Computed values

Crystal; Symmetry; Functional; Remark; Total magnetic moment per atom [μB/atom]
orthorhombic Zr4BN3; Cmmm; r2SCAN; -; 0.0
tetragonal Rb2CdSiSe4; I-42m; r²SCAN+rVV10; -; 0.0
TcPt2; Immm; r2SCAN; the magnetic order is undecided; 0.0
Ta2NbTe6; C2/m; vdW-DF3-opt2; -; 0.0
tetragonal Cd8Zn23PdTe32; P-42m; r²SCAN+rVV10; -; 0.0
orthorhombic Pt3SnBi2; Cmcm; r²SCAN+rVV10; -; 0.0
tetragonal Zr2CuSb3; P-4m2; PBEsol; -; 0.0
trigonal Bi3SeBr7; P3m1; r²SCAN+rVV10; -; 0.0
La4Pb3; I-43d; PBEsol; -; 0.0
orthorhombic TiTaSbO6; Pna21; r2SCAN; -; 0.0
Ca7In3O2; Cmmm; r2SCAN; the magnetic order is undecided; 0.0
Zr4VO8; C2; r²SCAN+U+rVV10; -; 0.0
hexagonal LiYGe; P-62m; r2SCAN; -; 0.0
trigonal LiSc15C8; P3m1; r2SCAN; the magnetic order is undecided; 0.0
triclinic KBi4Cu3W8O32; P-1; HSE06; -; 0.0
orthorhombic Y5Se3; Pnma; r2SCAN; -; 0.0